DFT results

Calculations on TlBi [P4/mmm, No. 123] with r²SCAN yield a volume per atom of 31.8 Å³/atom.

With r2SCAN+U+rVV10, we obtain for RbMnCl4 [Amm2, No. 38] a volume per atom of 28.2 Å³/atom.

Calculations on Sr2RuH4 [I4/mmm, No. 139] with r²SCAN yield a first-step weight loss due to H2 release of 1.44 %.

Calculations on LaIrB [P213, No. 198] with PBE yield a volume per atom of 18.1 Å³/atom.

Calculations on Si [Ibam, No. 72] with PBE yield a formation enthalpy of 0.20 eV atom⁻¹.

Calculations on Mn5Rh7Te2 [R-3m, No. 166] with PBE yield a formation enthalpy of -0.15 eV atom⁻¹.

Calculations on K2Na2Zn3F10 [I4/mmm, No. 139] with r²SCAN yield a formation enthalpy of -2.80 eV atom⁻¹.

Calculations on CaAu3Ge [P4/nmm] with r²SCAN yield a volume per atom of 20.9 Å³/atom.